Simulation summary

SiMe3(NMe2) adsorbed on hydroxylated monoclinic HfO2(-111), with 2.3 terminal OH, 2.3 bridging OH and 2.3 H2O per nm², molecular adsorption, coverage 0.76 nm⁻²; ωB97M-V//r²SCAN+rVV10 (remark: not checked against measurements); adsorption energy (negative if bound): -0.82 eV
amorphous SiO2 film surface with an areal OH density of 4.1/nm², reaction O-H* + MoOCl4 → O-MoOCl3* + HCl at a full inhibitor layer of butylphosphonic acid (bound by BuPO3H2 + OH* → PC4H10O3* + H2O; 3.4 per nm²), cell footprint 1.45 nm²; rev-vdW-DF2//r²SCAN+rVV10 (remark: not checked against measurements; from a constrained structure, not a true saddle; one patch of a glass that a learned potential made; the slab has a lower form; the true top may be higher); transition-state energy (relative to the separated reactants): 2.36 eV; activation barrier (from the adsorbed state): 3.04 eV; shift of the transition-state energy by the inhibitor (inhibited less uninhibited surface, each at its best site): 2.64 eV
am-InGaZnO4 with a surface OH concentration of 6.9 per nm², O atom (bonded to O, and to Ga of the surface) of intact adsorbed O3, areal coverage of 0.86 per square nanometer; r²SCAN+rVV10 (remark: one small patch, and a learned potential made the glass; the surface is metastable, as it has a lower form; a bond of the surface opens); bond length O-O: 1.44 Å; bond length O-Ga (to the surface): 1.86 Å; height above the adsorbate-free surface's top heavy atom: 0.6 Å
breakdown of CH2C(C)CO already adsorbed on ruthenium (10-15) into CH2CC* and CO*; harmonic transition-state theory on rev-vdW-DF2 (remark: this method missed its lab check on barriers); log10 of the forward rate constant in s⁻¹ (200 °C): 12.5; log10 of the forward rate constant in s⁻¹ (300 °C): 12.8; log10 of the forward rate constant in s⁻¹ (400 °C): 13.0; log10 of the backward rate constant in s⁻¹ (300 °C, per site at unit coverages): 3.4
zincblende Ge0.5Si0.5, chromium dopant on a silicon site (CrSi), 1×10²⁰ neutral defects per cm³, each with 2 unpaired electrons, host modeled as ordered; HSE06 (partly with r²SCAN force constants) + T-matrix and Boltzmann transport (remark: the same calculation in r2SCAN missed its lab check; leaves out scattering by the defect's spin or reorientation; from a small supercell, whose images affect the defect strongly; the real, disordered material conducts heat much less well); mean phonon-defect scattering rate from the force-constant change alone (0.5 THz): 0.032 ns⁻¹; mean phonon-defect scattering rate from the force-constant change alone (1 THz): 0.59 ns⁻¹; mean phonon-defect scattering rate from the force-constant change alone (1.5 THz): 4.3 ns⁻¹; mean phonon-defect scattering rate from the force-constant change alone (2 THz): 70 ns⁻¹; mean phonon-defect scattering rate from the force-constant change alone (3 THz): 98 ns⁻¹; mean phonon-defect scattering rate from the force-constant change alone (4 THz): 74 ns⁻¹
Mo (110), bare, reaction Mo(CO)6 → Mo(CO)5* + CO* at a full inhibitor layer of C6H6 (bound by C6H6 → C6H5* + ½ H2; 2.6 per nm²), cell footprint 1.54 nm²; rev-vdW-DF2//r²SCAN+rVV10 (remark: not checked against measurements; the inhibitors move aside, over an unknown barrier); reaction energy (from the separated reactants to the adsorbed products): -1.41 eV
α-Si3N4 (P31c), Pt on Si's site, on the 6c site with 4 N neighbours at a mean 1.74 Å, in the growth that favours it most, with chemical potentials relative to the elements of -0.36 eV for Pt and -1.6 eV for Si; r²SCAN with HSE06 band edges (remark: not checked against measurements); formation energy with Fermi level at valence band top (charge +2): 5.02 eV; formation energy with Fermi level at valence band top (charge +1): 5.61 eV; formation energy with Fermi level at valence band top (charge 0): 7.17 eV; formation energy with Fermi level at valence band top (charge -1): 9.84 eV; formation energy with Fermi level at valence band top (charge -2): 13.63 eV; formation energy with Fermi level in mid gap: 6.77 eV
diamond cubic Si (Fd-3m), N on Si's site, charge +1; PBEsol (partly with r²SCAN force constants) + T-matrix (remark: not checked against measurements); resonant phonon-scattering frequency: 6.4 THz
bare Mo(110) surface versus an amorphous Si3N4 surface with 4.3 NH2 per nm² and 4.3 NH per nm², initial uptake of Mo(C6H6)2 after the inhibitor (dimethylamino)trimethylsilane (100 Pa; a full layer wherever it stays), gas-phase precursor at a pressure of 10 Pa; transition-state theory on r²SCAN+rVV10 (no better than guessing on published processes) (remark: this method missed its lab check on sticking probabilities; first steps on ideal surfaces, not a film's selectivity; one patch of a glass that a learned potential made; the limits are for a further step that takes 1 s or no time; the slab has a lower form; this approach missed its lab check on selectivity; uptake on Mo(110) is rough; uptake on Si3N4 may be too low); lower limit of log10 of the uptake rate on Mo(110) over that on Si3N4 (150 °C): 10.2; lower limit of log10 of the uptake rate on Mo(110) over that on Si3N4 (250 °C): 8.3; lower limit of log10 of the uptake rate on Mo(110) over that on Si3N4 (350 °C): 7.0; upper limit of log10 of the uptake rate on Mo(110) over that on Si3N4 (150 °C): 13.9; upper limit of log10 of the uptake rate on Mo(110) over that on Si3N4 (250 °C): 11.1; upper limit of log10 of the uptake rate on Mo(110) over that on Si3N4 (350 °C): 9.3